Calculated properties

WRhNi₆(100) surface [I4/mmm, #139], 9.1 Å thin film | DFT-LDA (remark: doubtful: it includes the strain energy of another functional's geometry) | surface energy: 3.14 J/m2
VMoF₆(101̄0) surface [R3̄, #148], 7.4 Å thin film | DFT (PBEsol) | surface energy: 0.88 J/m2